formula	system	functional	remark	result
3-atom Mg cluster on TiN(111) capped by 1 ML F occupying the N sites of the following layer	minimum-energy surface-parallel geometry	r2SCAN+rVV10	an idealized termination	minimum Mg-Mg interatomic distance in the cluster 2.97 Å; shortest adsorbate–F(surface) distance 2.06 Å; net Hirshfeld spin moment of the cluster 0.3 μ_B; cluster–substrate binding energy excluding the relaxation of the detached cluster (positive = bound) 1.57 eV
Mg_6 cluster on the clean m-HfO2(-111) surface	minimum-energy surface-parallel geometry	r2SCAN+rVV10	-	minimum Mg-Mg interatomic distance in the cluster 2.91 Å; shortest adsorbate–O(surface) distance 1.94 Å; net Hirshfeld spin moment of the cluster 0.3 μ_B; cluster–substrate binding energy excluding the relaxation of the detached cluster (positive = bound) 5.79 eV